Calculated properties

Mn4NiPd5Cu2 [I4/mmm] was studied in N12 (remark: doubtful: it includes the strain energy of another functional's geometry), where its ΔE_mix vs. P4/mmm Mn2Pd3Cu and P4/mmm Mn2Ni3Cu equals 16.04 meV atom⁻¹.